| Crystal | Space group | System | Functional | Remark | Result |
|---|---|---|---|---|---|
| Ti-Al compound TiAl | P4/mmm, no. 123 | L1₀ lattice, sheared in the [110] direction on the (001) plane, remaining stresses relaxed | r2SCAN | run without spin, though a magnetic state lies lower at the highest stress; past the first instability in r2SCAN | relative change in shear-plane spacing at 21% shear strain 6.2 %; relative change in shear-plane spacing at 24.5% shear strain 8.1 %; relative change in shear-plane spacing at 28% shear strain 9.8 % |
| tantalum nitride (TaN) | P-62m, no. 189 | ε structure, shear loading along [2-1-10] on (01-10), remaining stress components relaxed to zero | r2SCAN | - | relative change in shear-plane spacing at 21% shear strain 0.2 %; relative change in shear-plane spacing at 24.5% shear strain 0.0 %; relative change in shear-plane spacing at 25.6% shear strain -0.2 %; relative change in shear-plane spacing at 28% shear strain -1.0 % |